{"formula": "ordered Sn0.5Ge0.5O2", "sg": "P2/c", "case": "-1% biaxial strain parallel to (001)", "xc": "HSE06@PBE", "theoretical band gap Eg [eV]": 2.99}
{"formula": "AgInI2", "case": "sheet, +1.6% uniaxial strain along a shortest lattice vector, other dimensions held", "xc": "HSE06@PBE", "electron affinity [eV]": 3.20}